First-principles data

DFT-r2SCAN predicts that Sc₆Sn₂N (scandium tin nitride) in P3̄m1, No. 164 has a V/N of 20 A^3/atom.

DFT-PBEsol gives the Mo-Al-Ir compound Mo₁₂Al₃Ir in Fm3̄, No. 202 a V/N of 15 A^3/atom.

rev-vdW-DF2 gives ordered As₂Te₁.₅S₁.₅ in Cm, No. 8 (+2.4% biaxial strain in the (001) plane) a V/N of 26 A^3/atom.

PET-OMAD-S (machine-learned potential) predicts that Mo4Ru6CoNi in Cm has a V/N of 14 A^3/atom.

MACE-MPA-0 (machine-learned potential) gives CuPTe₃ in P4₂/mnm, No. 136 a V/N of 30 A^3/atom.

PET-OMat-S (machine-learned potential) gives CaCu₂GeSe₄ in I4̄, No. 82 a V/N of 25 A^3/atom.

DFT-PBEsol predicts that the Mo-Rh-Co-Cu compound MoRhCoCu in F4̄3m, No. 216 (remark: not the ground state) has a V/N of 13 A^3/atom.

MACE-MPA-0 (machine-learned potential) gives Sn3Ge2Si7 in P3m1 (-2% biaxial strain in the (11-20) plane) a V/N of 24 A^3/atom.